First-principles data

[r2SCAN ΔSCF] amorphous multicomponent oxide with In, Ga and Zn cations in a mole ratio of 2:2:1, O atom (neighbours Zn at 1.89 Å (which has 4 O), In at 2.05 Å (5 O), In at 2.07 Å (6 O)), non-defective cell, melt-quench realization 2 (remark: not checked against measurements; a learned potential made the glass): core-level O 1s binding-energy shift (relative to its element's mean in the defect-free film) = -0.75 eV
[ωB97M-V//ωB97X-D3(BJ)] the gas-phase dissociation GeHI⁺ → GeH + I⁺ (remark: not checked against measurements): dissociation energy at 0 K = 4.09 eV